r2SCAN+rVV10 gives AuCdCsSe₂ [Cmme] a volume per atom of 30.1 Å³ per atom.